| formula | space group | system | theory | remark | result |
|---|---|---|---|---|---|
| hydroxylated β-Ga2O3(010) (5.8 terminal + 5.8 bridging OH per nm²) with adsorbed HfCl4 | - | coverage 0.73 × 10¹⁴ cm⁻², molecular state | RPA@PBEsol//r2SCAN+rVV10 | not checked against measurements | ΔE_ads (negative means binding) -2.28 eV |
| amorphous InGaZnO4 | - | O atom (neighbours Zn at 1.87 Å (which has 4 O), Zn at 1.93 Å (5 O), Ga at 1.95 Å (5 O); 2.6 Å from the defect) at interstitial H (charge -1; as H on metal; nearest metals Ga at 1.8 Å, In at 1.9 Å, Ga at 2.7 Å, Zn at 3.0 Å and In at 3.1 Å) | DFT-r2SCAN | such values missed their lab check; a learned potential made the glass; usually not the lowest form at this charge | ¹⁷O NMR quadrupolar coupling parameter C_Q 1.51 MHz; EFG asymmetry parameter η 0.81 |
| clean GaN(11-20) surface | - | reaction Mg (adatom) + Ga (top layer) → Mg (top layer) + Ga (adatom) (an adatom's exchange into the top layer), 1.14 nm² slab cell | RPBE//r2SCAN+rVV10 | not checked against measurements | ΔE_rxn -0.86 eV |
| AlCl3 adsorbed on fluorinated monoclinic ZrO2(001), with 7.5 bridging F per nm² | - | coverage 0.93 per nm², intact | r2SCAN+rVV10 | - | shortest bond length between an Cl atom of the adsorbate and an Zr atom of the surface 2.78 angstrom; shortest bond length between an Al atom of the adsorbate and an O atom of the surface 1.77 angstrom; largest-magnitude change in Al-Cl bond length on adsorption (signed) 0.152 angstrom |
| Al2O3 on cation-terminated In0.5Ga0.5As(001) | - | Al atom (bonded to 4 O at 1.79 to 1.84 Å; 2.2 Å from the defect's centre; 4.6 Å into the amorphous Al2O3 from the interface) at an O vacancy (charge +2; 4.5 Å into the amorphous Al2O3 from the interface) in a stack | HSE06 ΔSCF | atoms' shifts narrowly missed their lab check; one small model of the interface; the alloy is an ordered stand-in; the frozen core made Al's shifts 12% off in test molecules | Al 2p core-level shift relative to the same atom in the defect-free structure 1.23 eV |
| gas-phase dissociative ionization e⁻ + Rh(dmae) → Rh⁺ + dmae + 2 e⁻ | - | dmae: 2-dimethylaminoethoxo | B2GP-PLYP-D3(BJ)//ωB97X-D3(BJ) | not checked against measurements; a ground state's spin is unsure; an atom's spin-orbit lowering may be too small | thermochemical onset at 0 K 10.75 eV |
| gas-phase reaction Hf(NHtBu)(NMe2)3 → Hf(NH2)(NMe2)3 + Me2C=CH2 | - | - | ωB97M(2)//PBE0-D3(BJ) | not checked against measurements | reaction enthalpy ΔH_r at T = 298 K 74.5 kJ mol⁻¹ |
| sapphire (Al2O3) | - | Cd-for-Al substitution, lowest-energy configuration for each charge state | DD-r2SCAN | not checked against measurements | defect relaxation volume in charge state -1 at E_F = E_VBM 12.1 Å3; relaxation volume ΔV_rel of the -1 charge state, Fermi energy at the conduction band edge 4.1 Å3; dE_f/dε_∥ ((001) biaxial strain, tension positive, charge state -1, E_F = E_VBM) -474 meV/%; slope of defect formation energy vs. tensile strain, uniaxial stress along [100], charge -1, Fermi level at the valence band edge -167 meV/% |
| free-standing (110) film of 8 cation layers cut from zinc blende (F-43m) ZnO | - | bare slab, Miller indices for a 4.5 × 4.5 × 4.5 Å cell | r2SCAN+rVV10 | not checked against measurements | E_surf (mean of both faces) 1.34 J/m2; E_rel (ref. bulk WZ, P63mc) 322.6 meV per cation; energy of the crystal that it was cut from relative to the bulk wurtzite (P63mc) phase 17.1 meV per cation; magnitude of the vacuum potential step across the slab 0.00 eV |
| H-decorated N dangling bond at an Si–N–Si site close to the Si3N4-on-Si(001) interface | - | 4.4 Å into the a-Si3N4 from interface 1 | DFT-r2SCAN | one site in one model; a lower structure may be missing; not checked against measurements | defect passivation energy with chemical potentials set by H2 molecules (Fermi energy at Si midgap, negative if exothermic) -1.50 eV |
| Mg-doped m-ZrO2 (P21/c), 3.12 cat% Mg, with 1.56% compensating O vacancies | - | relaxed lattice parameters and positions (zero stress), one Zr31MgO63 SQS, no configurational averaging | DFT-HSE06 | not checked against measurements | shortest pseudocubic lattice parameter 5.153 angstrom; intermediate-length cell edge in the pseudocubic setting 5.186 angstrom; longest pseudocubic lattice parameter 5.320 angstrom |
| elementary step CH3CHNHCH3* → CH3CNHCH3* + H* on the Ni-terminated (100) surface of δ-Ni2Si (axes b < a < c) | - | - | harmonic transition-state theory on r2SCAN+rVV10//rev-vdW-DF2 | the same calculation in rev-vdW-DF2 missed its lab check on barriers | decadic logarithm of the forward rate coefficient in s⁻¹ at 200 °C 7.0; decadic logarithm of the forward rate coefficient in s⁻¹ at 300 °C 8.2; decadic logarithm of the forward rate coefficient in s⁻¹ at 400 °C 9.1; log10 of the reverse reaction rate per site in s⁻¹ at unit coverages and 300 °C 8.6 |
| amorphous SiO2 with 4.1 OH/nm² | - | reaction O-H* + BuCHCH2 → O-(BuCHCH2·H)* (BuCHCH2 = 1-hexene), 1.45 nm² supercell, gas pressure 10 Pa | transition-state theory on rev-vdW-DF2//r2SCAN+rVV10 | this method missed its lab check on sticking probabilities; a higher saddle may lie on the way; an unconfirmed saddle; an upper limit; from a constrained structure, not a true saddle; one patch of a glass that a learned potential made; the product can fall back, so it assumes a further step that takes 1 s; the slab has a lower form | log10(net TOF / s⁻¹) at 150 °C, without competing reactions -9.0; log10(net TOF / s⁻¹) at 250 °C, without competing reactions -7.4; log10(net TOF / s⁻¹) at 350 °C, without competing reactions -6.8; log10(net TOF / s⁻¹) at 450 °C, without competing reactions -7.7 |
| amorphous In-Zn mixed oxide with a molar In-to-Zn ratio of 1:3 | - | O atom (bonded to 1 In and 3 Zn; to 1 In and 2 Zn without the defect; 2.52 Å from the defect) at interstitial H (charge -1; as H on metal; nearest metals Zn at 1.7 Å, Zn at 1.7 Å, Zn at 2.6 Å, In at 3.0 Å and Zn at 3.1 Å) | HSE06 on r2SCAN geometries | such values missed their lab check; a learned potential made the glass; usually not the lowest form at this charge; includes a lasting rearrangement of the glass | ¹⁷O NMR quadrupolar coupling parameter C_Q -4.28 MHz |
| Mg + Hf system (two neutral atoms in free space) | - | Φ = V/V_C, with V_C the bare-nucleus Coulomb repulsion, lowest electronic state found | scalar-relativistic r2SCAN | not checked against measurements; lacks spin-orbit coupling, which matters here | V(r)/[Z₁Z₂e²/(4πε₀r)] at a separation of 1.5 Å 0.00190; V(r)/[Z₁Z₂e²/(4πε₀r)] at a separation of 1.6 Å 0.00145; V(r)/[Z₁Z₂e²/(4πε₀r)] at a separation of 1.8 Å 0.000874; V(r)/[Z₁Z₂e²/(4πε₀r)] at a separation of 2 Å 0.000496; V(r)/[Z₁Z₂e²/(4πε₀r)] at a separation of 2.2 Å 0.000245; V(r)/[Z₁Z₂e²/(4πε₀r)] at a separation of 2.4 Å 8.18e-05 |
| perovskite (CaTiO3)_8 containing 2 Ca-site Y and 2 Ti-site Al | - | single stress-free SQS cell, P1, axes a_pc ≤ b_pc ≤ c_pc | DFT (LDA) | the same calculation in PBEsol on the r2SCAN+rVV10 structure missed its lab check | high-frequency dielectric constant along a 5.57; high-frequency dielectric constant along b 5.65; electronic (ion-clamped) permittivity along c 5.56 |
| interface between Si4O5N2 and Si(001) | - | Si dangling bond (backed by three Si, a centre of the Pb family) near the interface, 0.9 Å into the Si from interface 1, total charge +1, reaction: Si-H + H on an anion → bare Si + H2 | HISS | one path at one site in one model; the H2 is bound to the site; the same calculation in HSE06 missed its lab check | relative energy of the initial configuration (zero: isolated neutral dangling bond + gaseous H2 + hole at the top of the Si valence band) -0.83 eV; transition state (TS) energy with the noninteracting neutral dangling bond, H2 gas molecule and Si valence-band-edge hole as the reference 0.38 eV; E_FS relative to isolated DB⁰ + H2(g) + h⁺ at the Si VBM 0.09 eV |
| 2-atom Mo cluster on the clean buckled-dimer Si(100)-p(2×2) surface | - | unreacted on the surface | r2SCAN+rVV10 | this method missed its lab check; may include a change of the surface itself; an atom lies within the surface; rests on an intact structure that is metastable against reacting with the surface | energy of the heaped or upright form less the flat-lying form 1.30 eV |
| Langmuir–Hinshelwood step cyclo[C(C(C)(CH3))CHCHC(C)CHCH](a) + O(a) → cyclo[C(C(C)(CH3))CHCC(C)CHCH](a) + OH(a) over Ru(10-11) | - | - | RPBE//rev-vdW-DF2 | not checked against measurements | ΔE_r (each adsorbed species calculated separately) 0.73 eV |
| gas-phase silylation Al(CH3CH(CH3)O)(CH3)2 + Si2H6 → Al(CH3CH(CH3)O)(SiH3)(CH3) + SiH3CH3 | - | - | transition-state theory with Eckart tunneling on PBE0-D3(BJ)//ωB97X-D3(BJ) | not checked against measurements | base-10 logarithm of the limiting high-pressure rate constant k_∞ in cm³ molecule⁻¹ s⁻¹ at 100 °C -34.2; base-10 logarithm of the limiting high-pressure rate constant k_∞ in cm³ molecule⁻¹ s⁻¹ at 200 °C -30.4; base-10 logarithm of the limiting high-pressure rate constant k_∞ in cm³ molecule⁻¹ s⁻¹ at 300 °C -27.9; base-10 logarithm of the limiting high-pressure rate constant k_∞ in cm³ molecule⁻¹ s⁻¹ at 400 °C -26.1 |
| monoclinic HfO2 | - | N in an interstitial position, μ_tot(q = -2) = 1 μB, μ_tot(q = -3) = 0 μB | HSE06 + one-dimensional multiphonon theory | one charge is never the lowest (negative U); the same atoms are lower as another defect; the carrier changes its orbital on the way; depends on where the coupling is taken; such values missed their lab check badly, and real capture can be far faster | direct nonradiative multiphonon electron capture cross section at T = 300 K, initial charge state -2 6.8e-24 cm²; direct nonradiative multiphonon electron capture cross section at T = 450 K, initial charge state -2 6.7e-23 cm²; electron trapping coefficient at 300 K via direct multiphonon emission, trap charge state -2 prior to capture 6.3e-17 cm³/s; E_σ for electron capture near 300 K, initial charge state q = -2 0.15 eV |
| polar orthorhombic (Pca21) ZrO2 with Y on 12.5% of the cation sites and compensating vacancies on 3.12% of the O sites, with the dopants filling adjacent cation planes in turn, normal to the polar phase's a axis | - | stress-free, Zr28Y4O62 cell | DFT-HSE06 | not checked against measurements; the polar phase is strongly distorted | K_VRH 196 GPa; Hill shear modulus, G_H 87 GPa |
| GaSb-I | - | Cu in an interstitial position | r2SCAN+rVV10 with HSE06 band edges | a lower state may be missing | most positive stable charge 1 e |
| a-In–Ga–Zn–O with cation ratio In:Ga:Zn = 5:1:6 | - | Zn atom (neighbours O at 1.99, 1.99, 2.00 and 2.05 Å; H at 1.96 Å; nearest metal Ga at 2.77 Å; 1.96 Å from the defect) at an O vacancy holding two H (charge +1; as two H on metals; the missing O was bonded to 4 Zn; nearest metals Zn at 1.8 Å, Zn at 1.9 Å, Zn at 1.9 Å, Zn at 2.1 Å and Ga at 3.5 Å) | HSE06 on r2SCAN geometries | a learned potential made the glass; the structure isn't a minimum in HSE06; the isotropic part lacks core polarization; this form is never the stable one in HSE06 | a_iso(⁶⁷Zn) -10.9 MHz; smallest-magnitude ⁶⁷Zn A-tensor principal component -6.5 MHz; principal ⁶⁷Zn hyperfine coupling constant of intermediate magnitude -10.6 MHz; largest-magnitude ⁶⁷Zn A-tensor principal component -15.5 MHz |
| a-In–Ga–Zn–O with cation ratio In:Ga:Zn = 3:2:1 | - | O atom (bonded to 1 In, 1 Ga and 2 Zn at 1.87 to 2.20 Å), undefected host, quenched structure no. 1 | LAK on r2SCAN geometries | such values missed their lab check; a learned potential made the glass | ¹⁷O NMR quadrupolar coupling parameter C_Q -2.15 MHz |
| wurtzite AlN | - | Pd in an interstitial position | r2SCAN with HSE06 band edges | a lower state may be missing; such peaks were too low in GaN | emission peak energy for radiative electron capture in charge state +1 2.89 eV |
| Rh | Fm-3m, no. 225 | Br in an interstitial position, lowest-energy site, Br coordinated by 6 Rh, relative to gas-phase Br2 | r2SCAN+rVV10 on rescaled r2SCAN geometries | not checked against measurements; the small cell strains the interstitial, raising its energy | E_sol (no ZPE) 7.07 eV; ZPE-corrected solution energy (ZPE from r2SCAN) 7.12 eV |
| glassy SrTiO3 | - | reaction Sr-O + H2O → Sr-OH + H-O of one molecule with one Sr-O bond, a single bond of length 2.76 Å selected for low TS energy, target Sr bound to 7 O, departing O bound to 2 Ti plus 2 Sr at 93°, 95° and 135° from the bond | PBE0-D3(BJ) on r2SCAN+rVV10 geometries | barely checked against measurements; a learned potential made the glass; other bonds change too; probably about 0.2 eV too low, to judge by coupled cluster on molecules; the search is unsure in glasses with a metal; the attacked bond doesn't fully break | saddle-point energy (isolated molecule + pristine glass taken as zero) -0.60 eV; E_TS − E(lowest state of the molecule beside the bond) 0.25 eV |
| gaseous GeHMeCl2⁺ | - | doublet, cation of: dichloro(methyl)germane | ωB97X-D3(BJ) | - | zero-point vibrational energy (ZPVE) 1.297 eV; smallest harmonic wavenumber 107 cm⁻¹; highest harmonic frequency 3193 cm⁻¹ |
| a-In–Ga–Zn–O with cation ratio In:Ga:Zn = 1:1:4 | - | O atom (neighbours Ga at 1.87 Å (which has 4 O), Zn at 1.95 Å (4 O), Zn at 2.03 Å (5 O), Zn at 2.20 Å (5 O); 3.74 Å from the defect) at an O vacancy (charge +2; the missing O was bonded to 1 In, 1 Ga and 1 Zn; nearest metals Ga at 1.9 Å, In at 2.1 Å, Zn at 2.3 Å, Zn at 3.2 Å and Zn at 3.3 Å) | r2SCAN with half a core hole | such values missed their lab check; a learned potential made the glass; includes a lasting rearrangement of the glass | O K-edge XAS onset shift vs. the same atom in the defect-free structure 0.51 eV; shift in the center of gravity of the O K-edge absorption relative to the same atom without the defect -0.21 eV |
| the aqueous cleavage of the Si-C bond of SiF3-CH3 (a cluster model of a low-k organosilicate) by F⁻ | - | 2 further explicit waters, etchant at 1 mol/L, associative path | r2SCAN-D4/SMD//B3LYP-D4 | this method missed its lab check; the change with temperature is unreliable | log10(k_Eyring/s⁻¹) per bond at 80 °C with 1 mol/L etchant -4.5 |
| gas-phase dissociation Mn(allyl)⁺ → Mn + allyl⁺ | - | - | ωB97M-V//ωB97X-D3(BJ) | not checked against measurements | fragmentation energy at 0 K 2.25 eV |